First-principles data

Q: What does DFT-HSE06 give for V_O near the interface of orthorhombic Hf0.5Zr0.5O2 with its (100) face on amorphous Al2O3 (0.0 Å into the amorphous Al2O3 from interface 1, total charge 0, reaction: among the atoms of the O vacancy + H2, a step that breaks Al-H and Al-H and forms Zr-H and Hf-H) (remark: one path at one site in one model; a more direct path may be much lower; a higher saddle may be missing; more than one step, with one saddle converged; not checked against measurements)?
A: The ETS − E(site⁰) − E(H2, gas) is -0.12 eV.